When Mn2Sc2O7 [Fd-3m, cubic] is calculated with HSE06 fit to orders, Monte Carlo, the TC (HSE06, energy mapping) is 48 K.
When magnesium thiochromite (MgCr2S4) [Fd-3m, cubic] is calculated with HSE06 fit to orders, Monte Carlo, the TC (HSE06, energy mapping) is 105 K.
We ran HSE06 fit to orders, Monte Carlo on YMnFeO5 [Pbam, orthorhombic] (transition: Curie) and found that its TC (HSE06, energy mapping) is 111 K.